r2SCAN+rVV10 predicts that Ag3Al5Se9 (P2_1/c) has an average volume per atom of 24.2 Å^3/atom.

DFT (r2SCAN) gives Ta3NbN4 (P-6m2) an average volume per atom of 10.8 Å^3/atom.